Calculations on the (0001) face of hexagonal close-packed rhodium metal (10.8 Å thick film) with PET-OMat-S (machine-learned potential) yield a surface energy of 2.04 J/m2.

With SCAN, we obtain for the (1 0 0) face of niobium arsenide (NbAs) [I4_1md] (3.4 Å thick film) (remark: doubtful: it includes the strain energy of another functional's geometry) a surface energy of 1.84 J/m2.

With DFT-PBE, we obtain for the (11-20) face of GaInAsSb [R3m] (8.6 Å thick film) (remark: doubtful: it includes the strain energy of another functional's geometry) a surface energy of 0.26 J/m2.

With DFT-PBEsol, we obtain for the (0001) face of TaGeSi [P3_212] (8.9 Å thick film) a surface energy of 2.28 J/m2.

Calculations on the (0 0 1) face of indium (In) [I4/mmm] (4.6 Å thick film) with DFT-PBEsol (remark: doubtful: it includes the strain energy of another functional's geometry) yield a surface energy of 0.59 J/m2. Experiment gives In (I4/mmm) a mean surface energy of 0.674 J/m² (high temperature, near melting point).

With r²SCAN+rVV10, we obtain for the (1 1 1) face of diruthenium phosphide (Ru2P) [Fm-3m] (12.7 Å thick film) (remark: doubtful: it includes the strain energy of another functional's geometry) a surface energy of 2.21 J/m2.

Calculations on the (1 0 0) face of D022 vanadium trialuminide [I4/mmm] (9.4 Å thick film) with DFT-PBEsol (remark: doubtful: it includes the strain energy of another functional's geometry) yield a surface energy of 2.08 J/m2.

Calculations on the (11-20) face of BiNaSeTe [R3m] (4.4 Å thick film) with DFT-PBE yield a surface energy of 0.20 J/m2.

With rigid-ion Morse (force field), we obtain for the (1 0 0) face of theta-aluminum oxide (5.7 Å thick film) a surface energy of 1.70 J/m2. In experiments on Al2O3 (phase not stated), the mean surface energy is 0.9 J/m².

Calculations on the (10-10) face of Pt2Al3 intermetallic [P-3m1] (14.6 Å thick film) with DFT (LDA) (remark: doubtful: it includes the strain energy of another functional's geometry) yield a surface energy of 2.23 J/m2.

With r²SCAN+D3(BJ), we obtain for the (1 1 0) face of chalcopyrite copper gallium diselenide [I-42d] (6.0 Å thick film) a surface energy of 0.56 J/m2.

With vdW-DF-cx, we obtain for the (0 0 1) face of C54 titanium disilicide (17.0 Å thick film) (remark: doubtful: it includes the strain energy of another functional's geometry) a surface energy of 2.26 J/m2.

Calculations on the (11-20) face of PbFCl [P6_3/mmc] (8.5 Å thick film) with DFT-PBE yield a surface energy of 0.16 J/m2.

Calculations on the (11-20) surface of MoP [P-6m2] (11.3 Å film) with DFT-PBE yield a surface energy of 2.39 J/m2.

With DFT (r2SCAN), we obtain for the (1 0 0) face of BiSrO2Cl [Cmcm] (5.7 Å thick film) a surface energy of 0.83 J/m2.

With PW91, we obtain for the (1 0 1) face of L10 AgAu (14.4 Å thick film) (remark: doubtful: it includes the strain energy of another functional's geometry) a surface energy of 0.72 J/m2.

Calculations on the (1 1 0) face of hafnium titanium silicide HfTiSi4 [F222] (8.5 Å thick film) with DFT (LDA) (remark: doubtful: it includes the strain energy of another functional's geometry) yield a surface energy of 2.43 J/m2.

With MACE-MPA-0 (machine-learned potential), we obtain for the (010) surface of FePdNi [Imm2] (5.3 Å film) a surface energy of 1.98 J/m2.

Calculations on the (1 0 0) face of tungsten molybdenum silicide WMoSi4 [C2/m] (7.8 Å thick film) with DFT-PBEsol (remark: doubtful: it includes the strain energy of another functional's geometry) yield a surface energy of 2.71 J/m2.

Calculations on the (10-10) face of cobalt aluminide (CoAl) [R-3m] (6.2 Å thick film) with DFT-PBEsol yield a surface energy of 1.71 J/m2.

With MACE-MPA-0 (machine-learned potential), we obtain for the (1 0 0) face of lanthanum rhodium silicide LaRhSi3 [I4mm] (6.4 Å thick film) a surface energy of 1.12 J/m2.

With RPBE, we obtain for the (0 1 0) face of TiGeSi [C2/c] (8.3 Å thick film) (remark: doubtful: it includes the strain energy of another functional's geometry) a surface energy of 1.23 J/m2.

Calculations on the (1 0 0) face of ZrCuSn2 intermetallic [P4/nmm] (8.3 Å thick film) with PET-OMat-S (machine-learned potential) yield a surface energy of 1.09 J/m2.

With DFT (r2SCAN), we obtain for the (110) surface of VPtNi [Pmmm] (6.4 Å film) (remark: doubtful: it includes the strain energy of another functional's geometry) a surface energy of 2.19 J/m2.

Calculations on the (0 1 0) face of PtSeTe [Cm] (7.8 Å thick film) with rev-vdW-DF2 (remark: doubtful: it includes the strain energy of another functional's geometry) yield a surface energy of 1.03 J/m2.

Calculations on the (1 1 0) face of lead germanide PbGe [F-43m] (9.1 Å thick film) with DFT-PBE yield a surface energy of 0.50 J/m2.

Calculations on the (11-20) surface of Zn2SSe [P3m1] (3.9 Å film) with DFT-PBE yield a surface energy of 0.24 J/m2.

With PET-OMat-S (machine-learned potential), we obtain for the (10-10) surface of CrPtTe4 [P-3m1] (13.7 Å film) a surface energy of 0.57 J/m2.

Calculations on the (110) surface of CoAl3 [P4/mmm] (9.7 Å film) with DFT-PBEsol yield a surface energy of 1.81 J/m2.

Calculations on the (11-20) face of AgAl intermetallic [R-3m] (10.4 Å thick film) with PET-MAD-S 1.6 (machine-learned potential) yield a surface energy of 1.06 J/m2.

With DFT (LDA), we obtain for the (110) surface of rock-salt LuSe [Fm-3m] (9.8 Å film) (remark: doubtful: it includes the strain energy of another functional's geometry) a surface energy of 1.10 J/m2.

With EAM (force field), we obtain for the (10-10) face of hexagonal close-packed ruthenium (14.1 Å thick film) a surface energy of 2.93 J/m2.